Simulation summary

Formula & Symmetry & Method & Remark & Result \\
\hline
CaCl₄Na₂ & C2/m & r2SCAN+D3(BJ) & doubtful & hole effective mass (harmonic mean over directions) 3.272 mₑ \\
Ga₂Li₂Se₃Te & C2 & optB88-vdW & - & hole effective mass (harmonic mean over directions) 0.419 mₑ \\
cesium pentafluoroaluminate (Cs₂AlF₅) & P4/mmm & WC & - & hole effective mass (harmonic mean over directions) 3.979 mₑ \\
Li₂RbSb & Amm2 & HSE06 & doubtful & hole effective mass (harmonic mean over directions) 0.414 mₑ \\
HfPtSn2S8 & C2/m & PBEsol & doubtful & hole effective mass (harmonic mean over directions) 0.924 mₑ \\
AgGeNS & C2/c & PBEsol & doubtful & hole effective mass (harmonic mean over directions) 1.843 mₑ \\
Cl₃Li₆N & P-3m1 & PBEsol & - & hole effective mass (harmonic mean over directions) 1.142 mₑ; Hill-averaged shear modulus GH 27.61 GPa; Hill Young's modulus EH 66.96 GPa; C11 82.23 GPa; C12 23.28 GPa \\
chalcopyrite zinc silicon nitride & - & WC & - & hole effective mass (harmonic mean over directions) 1.162 mₑ \\
Ca2V2O7 & C2/m & TASK & doubtful & hole effective mass (harmonic mean over directions) 4.112 mₑ \\
AgBr₆Cs₂La & Fm-3m & r²SCAN & - & hole effective mass (harmonic mean over directions) 0.724 mₑ \\
ZnIn2S2Se2 & P1 & r2SCAN+SOC & - & hole effective mass (harmonic mean over directions) 0.376 mₑ \\
Mg3GeC2N6 & C2/m & r²SCAN & - & hole effective mass (harmonic mean over directions) 1.084 mₑ \\
Ba2BiNbO6 & C2/m & AM05 & doubtful & hole effective mass (harmonic mean over directions) 0.391 mₑ \\
AgHg2AlS4 & I-42m & vdW-DF3-opt1 & doubtful & hole effective mass (harmonic mean over directions) 1.081 mₑ \\
Br₄O₄TiZr & C2 & rVV10 & - & hole effective mass (harmonic mean over directions) 1.337 mₑ; Hill-averaged shear modulus GH 7.43 GPa; Hill Young's modulus EH 19.76 GPa; Voigt-Reuss-Hill Poisson ratio ν_VRH 0.330 \\
Cd₃Cl₃Sb & Pm & r²SCAN & - & hole effective mass (harmonic mean over directions) 0.269 mₑ; maximum phonon frequency at Γ (simulation cell) 240.9 cm-1 \\
AgF₄La & P4/mmm & PBEsol & doubtful & hole effective mass (harmonic mean over directions) 6.448 mₑ \\
LiNbOsSi & F-43m & N12 & doubtful: the gap is so narrow that the bands may be inverted & hole effective mass (harmonic mean over directions) 0.483 mₑ \\
Mg2Pb5S4Se3 & R3m & PBEsol & doubtful: the gap is so narrow that the bands may be inverted & hole effective mass (harmonic mean over directions) 0.172 mₑ \\
O₈P₂SrZr & P-3m1 & SCAN & - & hole effective mass (harmonic mean over directions) 2.223 mₑ \\
SrNiTeO6 & P312 & PBEsol & - & hole effective mass (harmonic mean over directions) 3.231 mₑ; Hill-averaged shear modulus GH 50.99 GPa; Hill Young's modulus EH 132.0 GPa; C11 226.0 GPa; C12 96.57 GPa \\
ScAl4Sb3P2 & P1 & PBEsol & - & hole effective mass (harmonic mean over directions) 0.669 mₑ; Hill-averaged shear modulus GH 19.42 GPa; Hill Young's modulus EH 52.57 GPa; maximum phonon frequency at Γ (simulation cell) 405.6 cm-1; mixing energy relative to ScAl₄P₅ and ScAl₄Sb₅ in the I-4 structure 29.52 meV/atom; Voigt-Reuss-Hill Poisson ratio ν_VRH 0.353 \\
Br₄I₂Na₂Pt & P-1 & HSE06+D3(BJ) & - & hole effective mass (harmonic mean over directions) 0.734 mₑ; Hill-averaged shear modulus GH 8.79 GPa; Hill Young's modulus EH 22.67 GPa; maximum phonon frequency at Γ (simulation cell) 236.7 cm-1; mixing energy relative to Na₂PtI₆ and Na₂PtBr₆ in the R-3 structure 7.926 meV/atom; Voigt-Reuss-Hill Poisson ratio ν_VRH 0.289 \\
BeMgCd2TeSe3 & Cm & PBEsol & - & hole effective mass (harmonic mean over directions) 0.315 mₑ; Hill-averaged shear modulus GH 19.39 GPa; Hill Young's modulus EH 51.79 GPa; maximum phonon frequency at Γ (simulation cell) 438.4 cm-1; mixing energy relative to BeMgCd₂Te₄ and BeMgCd₂Se₄ in the P-42m structure 13.56 meV/atom; Voigt-Reuss-Hill Poisson ratio ν_VRH 0.335 \\